rev-vdW-DF2 run on CO* → C* + O* on the Al-terminated (100) surface of NiAl (remark: this method missed its lab check) finished: reaction barrier measured from the adsorbed reactant = 0.45 eV, transition-state energy referenced to the vapour-phase reactant = -1.38 eV
rev-vdW-DF2 run on decomposition of surface-bound CH3CH2OH to surface-bound CH3CH2O and H on Mo(110) with 5.3 coadsorbed I atoms per nm², slab area 1.12 × 10⁻¹⁴ cm² per cell (remark: this method missed its lab check on clean surfaces' barriers; the layer rearranges into a higher form than its reference, and a lower one may exist) finished: reaction barrier measured from the adsorbed reactant = 0.48 eV, reverse barrier referenced to the products adsorbed separately = 1.50 eV, ETS(covered) − ETS(clean), both relative to the gas phase = 0.37 eV
r²SCAN+rVV10//rev-vdW-DF2 run on splitting of surface-bound cyclo[C(CO)CHCHCHCH] into the adsorbed fragments cyclo[CCHCHCHCH] and CO on iridium (100) (remark: the same calculation in rev-vdW-DF2 missed its lab check) finished: reaction barrier measured from the adsorbed reactant = 0.66 eV, transition-state energy referenced to the vapour-phase reactant = -3.92 eV
RPBE//rev-vdW-DF2 run on reaction Rh(MeCp)(chd)* → Rh(MeCp)* + chd* on Rh(100), chd: 1,3-cyclohexadiene (remark: an adsorbed state has a lower form, perhaps behind a barrier; the path may rise further; only an estimate, as no saddle converged; the reactant is unbound in this method, so this means little) finished: reaction barrier measured from the adsorbed reactant = 1.08 eV
r²SCAN+rVV10//rev-vdW-DF2 run on the reaction H2* → 2 H* on Al-terminated θ-CuAl2(001) precovered with 7.5 I per nm², 1.46 nm² cell (remark: the same calculation in rev-vdW-DF2 missed its lab check on clean surfaces' barriers; the surface itself rearranges; the layer rearranges into a higher form than its reference, and a lower one may exist; may include a further rebuilding of the surface) finished: reaction barrier measured from the adsorbed reactant = 1.10 eV, reverse barrier referenced to the products adsorbed separately = 1.02 eV, transition-state energy referenced to the vapour-phase reactant = 1.05 eV, ETS(covered) − ETS(clean), both relative to the gas phase = 0.54 eV
rev-vdW-DF2 run on N2H4* → NH2NH* + H* on Ru(10-15) precovered with 1.2 dmbd nm⁻², 1.69 nm² cell, dmbd: 2,3-dimethylbutadiene (remark: this method missed its lab check on clean surfaces' barriers) finished: reaction barrier measured from the adsorbed reactant = 0.62 eV, reverse barrier referenced to the products adsorbed separately = 1.17 eV
optB88-vdW//rev-vdW-DF2 run on the reaction Al(CH3CH(CH2)CH3)3Cl* → Al(CH3CH(CH2)CH3)2Cl* + CH3CH(CH2)CH3* on Al-terminated Ni2Al3(10-11) (remark: the same calculation in rev-vdW-DF2 missed its lab check; an earlier saddle may be higher) finished: reaction barrier measured from the adsorbed reactant = 0.47 eV
r²SCAN+rVV10//rev-vdW-DF2 run on the reaction SiH3CH3* → CH3* + SiH3* on Si-terminated CoSi2(111) precovered with 3.4 acac per nm², 1.49 nm² cell, acac: acetylacetonate (remark: the same calculation in rev-vdW-DF2 missed its lab check on clean surfaces' barriers; the surface itself rearranges; the layer has a lower arrangement that the search missed; the layer rearranges into a higher form than its reference, and a lower one may exist; the barrier may be too low, as DFT didn't follow the whole path) finished: reaction barrier measured from the adsorbed reactant = 1.70 eV
rev-vdW-DF2 run on splitting of surface-bound CH3CHCH2N(CH3)CH3 into surface-bound CH3CHCHN(CH3)CH3 and one hydrogen adatom on the nickel/silicon-terminated (010) face of NiSi (b the shortest axis, c the longest) (remark: this method missed its lab check; a much lower path may exist) finished: reaction barrier measured from the adsorbed reactant = 1.24 eV
rev-vdW-DF2 run on the reaction Co(acac)3* → Co(CH3C(O)CHC(CH2)O)(acac)2* + H* on Co/Si-terminated CoSi(100) precovered with 5.1 Cl per nm², 1.56 nm² cell, acac: acetylacetonate (remark: this method missed its lab check on clean surfaces' barriers) finished: reaction barrier measured from the adsorbed reactant = 1.75 eV, transition-state energy referenced to the vapour-phase reactant = 1.06 eV
rev-vdW-DF2 run on reaction Ru(Me-amd)2(CO)2* → Ru(CH3NC(CH3)NCH2)(Me-amd)(CO)2* + H* on Al-terminated RuAl(100) precovered with 4.3 C2H5 per nm², 1.61 nm² cell, Me-amd: N,N'-dimethylacetamidinate (remark: this method missed its lab check on clean surfaces' barriers) finished: reaction barrier measured from the adsorbed reactant = 1.51 eV, transition-state energy referenced to the vapour-phase reactant = 0.57 eV
RPBE//rev-vdW-DF2 run on dissociation of adsorbed CH3CH2CH2C into adsorbed CH3CH2CHC and H on Mo/Si-terminated tetragonal MoSi2(110) finished: reaction barrier measured from the adsorbed reactant = 0.56 eV